Computed values

Within LAK on r2SCAN geometries, an O atom (bonded to 1 Ga and 3 Zn; 2.85 Å from the defect) at an O vacancy (charge +2; the missing O was bonded to 3 In and 1 Ga; nearest metals In at 2.2 Å, Ga at 2.4 Å, In at 2.4 Å, In at 2.6 Å and Ga at 3.4 Å) in amorphous InGaZnO₄ (remark: such values missed their lab check; a learned potential made the glass) is found to have a ¹⁷O quadrupolar coupling constant C_Q of -4.24 MHz. Within r2SCAN+rVV10, a substrate-free HfO₂ film with a thickness of 4 cation layers, cut parallel to the (011) plane of the polar Pca21 crystal (uncapped clean surfaces, c-axis polar) (remark: not checked against measurements; it may have no barrier to the lower form; only metastable) is found to have an average metal–oxygen bond distance for O bonded to 2 cations at the positively poled surface of 1.99 Å, a ⟨q_Bader⟩ of O_2c at the positive polar surface of -1.26 e, an average metal–oxygen bond distance for O bonded to 3 cations at the positively poled surface of 2.13 Å and a ⟨q_Bader⟩ of O_3c at the positive polar surface of -1.33 e. C on Si's site next to a vacancy of O in alpha-quartz SiO2 (space group P3221) (charge +2, atom: O with 1 C at 1.29 Å and 1 Si at 1.73 Å, 1.3 Å from the defect) was studied in r2SCAN ΔSCF (remark: such values missed their lab check), where its final-state relaxation contribution to the O 1s BE shift from the perfect-lattice value equals -0.09 eV. CHCHCHCHCH* formation from adsorbed cyclopentadienyl on Ru(101̄1) was studied in r2SCAN+rVV10//rev-vdW-DF2 (remark: the same calculation in rev-vdW-DF2 missed its lab check), where its activation energy from the adsorbed reactant equals 0.58 eV.